First-principles data

compound  symmetry  theory  result
NiSO4·H2O  C2/c  r2SCAN+U  bulk over shear modulus 2.02; longitudinal sound speed 5.82 km/s; transverse sound speed 3.18 km/s; mean sound speed 3.55 km/s; Debye temperature 498 K; minimum lattice thermal conductivity 1.5 W/(m K)
AlSb3Se6  P21/m, monoclinic  r2SCAN+rVV10  electrons per atom (filled shells, Al 3p) 1.7; electrons per atom (filled shells, Sb 5s) 1.9; band centre from the valence band top (filled shells, Sb 5s) -8.64 eV; electrons per atom (filled shells, Sb 5p) 2.5; electrons per atom (filled shells, Se 4p) 4.5; band centre from the valence band top (filled shells, Se 4p) -2.95 eV
CaPt2B  P6222, hexagonal  r²SCAN  field gradient Vzz (Ca) 1.19 ×10²¹ V/m²; field gradient's asymmetry (Ca) 0.86; quadrupole coupling size (Ca) 1.17 MHz; highest NQR line (Ca) 0.231 MHz; field gradient Vzz (B) -1.07 ×10²¹ V/m²; field gradient's asymmetry (B) 0.79
MnNi6Rh2  C2/m, monoclinic  r²SCAN  shear modulus 92.9 GPa; Young's modulus 240 GPa; Poisson ratio 0.29; density 9.66 g/cm³; hydrostatic bulk modulus 194 GPa; universal anisotropy index 1.1
Pt2ZnAl3  Pmc21, orthorhombic  r²SCAN  states at the Fermi level per eV per atom of its element (Pt 5d) 0.10; states at the Fermi level per eV per atom of its element (Zn 3d) 0.005; states at the Fermi level per eV per atom of its element (Al 3p) 0.16
CuZnAuF6  C2/c, monoclinic  r²SCAN  largest spin moment within a sphere 0.74 μB; best other order less best altermagnet -14 meV per magnetic atom
Ba3MgPa2O9  P-3m1, trigonal  r2SCAN shifted to the HSE06 gap with spin–orbit coupling  onset of direct absorption at 1 per μm 5.31 eV; calculated onset above band gap 0.60 eV; onset of direct absorption at 10 per μm 6.04 eV; direct absorption at 589 nm 0.00 per μm; efficiency of an ideal solar cell 0.5 μm thick by direct absorption 0.0 %
Li2CuCl3  Imm2, orthorhombic  r²SCAN  energy above hull 22 meV/atom; cohesive energy 3.38 eV/atom; density 2.55 g/cm³
Ca3Cd2Ga  P-3m1, trigonal  r²SCAN  nearest neighbours (Ca–Cd) 3.23 Å; nearest neighbours (Ca–Ga) 3.23 Å
Sr3In2(PO4)4  P21/c, monoclinic  r²SCAN  electron density of states mass 0.51 m_e; effective density of conduction states at 300 K 9.2e+18 per cm³; distance to the next conduction band 1.28 eV; hole mass 15 m_e; hole density of states mass 13 m_e; effective density of valence states at 300 K 1.1e+21 per cm³
Fr2MnCl6  Fm-3m, cubic  r2SCAN+U+rVV10  mean electron mass 2.00 m_e
V4Co5Sb5  I-4, tetragonal  r²SCAN  hole mass (in the ab plane) 4.4 m_e; hole mass (along c) 1.6 m_e
LiTlThTe3  Cmcm, orthorhombic  r2SCAN+rVV10  field gradient Vzz (Li) -0.04 ×10²¹ V/m²; field gradient's asymmetry (Li) 0.26; quadrupole coupling size (Li) 0.039 MHz; highest NQR line (Li) 0.020 MHz; field gradient Vzz (Tl) 5.65 ×10²¹ V/m²; field gradient's asymmetry (Tl) 0.57
CaCuZnSi2  I-4m2, tetragonal  r²SCAN  volume 16.8 Å³/atom
Ba2LaTaO6  Fm-3m, cubic  r²SCAN  calculated least direct gap 4.06 eV; calculated band gap with spin-orbit coupling 3.98 eV
melilite-type Ba2ZnGe2O7  -  r²SCAN  bulk over shear modulus 2.32; longitudinal sound speed 5.09 km/s; transverse sound speed 2.66 km/s; mean sound speed 2.98 km/s; Debye temperature 350 K; minimum lattice thermal conductivity 0.90 W/(m K)
C16H12BrN3S  P-1  r2SCAN+rVV10  distance to the next valence band 0.29 eV
GaAl2Te3  C2/m  r2SCAN+rVV10  mean Bader charge (Ga) 0.50 e; mean Bader charge (Te) -1.06 e
SrYRu2Si2  P4mm, tetragonal  r²SCAN  states at the Fermi level 0.64 per eV per atom
VNi4Zn3  P4/mmm, tetragonal  r²SCAN  permittivity at 633 nm (ε1) -7.1; permittivity at 633 nm (ε2) 20
Zr2MnIr  P4/mmm, tetragonal  r²SCAN  quadrupole coupling size (Mn) 9.73 MHz; highest NQR line (Mn) 2.92 MHz
C3S2Cl4  P21/c, monoclinic  r²SCAN  r2SCAN gap without the coupling 1.92 eV
La4GaTeSe2  P2/m  r2SCAN+rVV10  mean interband ε2 from 800 to 2500 nm 18
Ag2VBr6  C2/c, monoclinic  r2SCAN+U+rVV10  volume 32.0 Å³/atom